| Formula | System | Functional | Remark | Result |
|---|---|---|---|---|
| α-cristobalite SiO2(101) surface with 4.9 single silanol groups per nm² | band of the O-H stretch of OH bonded to Zr (the 2nd highest in wavenumber of 3 such; one mode per cell) at the reacting site before the step Zr-O-H* + Hf(NMe2)4 → Zr-O-Hf(NMe2)3* + HNMe2 (earlier: ZrCl4 binds at O-H and loses Cl as HCl, then H2O replaces the grafted group's Cl with OH, releasing HCl (three times)), A_cell = 1.6 nm² | r²SCAN+rVV10 | such values missed their lab check in r2SCAN+rVV10 | harmonic vibrational frequency 3841 cm^-1; anharmonic wavenumber ν̃_anh (Morse approximation) 3655 cm^-1; harmonic wavenumber ν̃ of the deuterated analogue (D instead of H) 2797 cm^-1 |
| HfO2 (amorphous, surface OH: 6.7 nm⁻²) | band of the Hf-O stretch of O bonded to Hf and Mo (mixed with the Mo-O stretch of OH bonded to Hf and Mo; Hf-O stretch of OH bonded to Hf and Mo; the higher in wavenumber of 2 such; one mode per cell) at the reacting site after the step O-H* + MoO2Cl2 → O-MoO2Cl* + HCl, A_cell = 1.2 nm² | rev-vdW-DF2 | such values missed their lab check in r2SCAN+rVV10; one small patch, and a learned potential made the glass; the product may have lower forms | harmonic vibrational frequency 557 cm^-1 |